Calculated properties

formula	symmetry	case	theory	remark	result
low-density a-InGaZnO₄ (ρ = 5.53 g/cm³)	-	Zn atom (bonded to 4 O; 3.59 Å from the defect) at an O vacancy (charge 0; the missing O was bonded to 3 In and 1 Zn; nearest metals In at 1.7 Å, Zn at 2.0 Å, In at 2.5 Å, In at 2.9 Å and In at 2.9 Å)	LAK on r²SCAN geometries	such values missed their lab check; a learned potential made the glass; the sign means little, as η is near 1	quadrupole coupling C_Q of ⁶⁷Zn -20.5 MHz
adsorbed Al atom on Al/Ni-terminated NiAl(110) (CsCl structure)	-	ideal bulk-truncated surface	RPBE	not checked against measurements	effective formation energy (against the bulk, stoichiometric crystal at 300 °C) 1.16 eV
wz-AlN:Mg,Hf with 8.33% Mg and 8.33% Hf as percentages of all cation sites	-	(0001) film, +2% biaxial strain, one Al₄₀Mg₄Hf₄N₄₈ SQS	r²SCAN+rVV10	this method missed its lab check	optical permittivity perpendicular to c 4.53; optical permittivity along c 4.77
hexagonal Co	P6₃/mmc, hexagonal	decohesion at a (0001) layer of scandium atoms substituting for cobalt, Sc coverage 4.78 atoms nm⁻² or 1 per 4 primitive 1×1 cells, no net cell charge, cleavage through a 1.98 Å interlayer gap	DFT-PBEsol	not checked against measurements	change in the rigid work of separation per Sc atom (from the pure crystal's) -0.51 eV; peak traction (in rigid separation) 32.1 GPa; relative change in the peak traction (from the pure crystal's) -11.6 %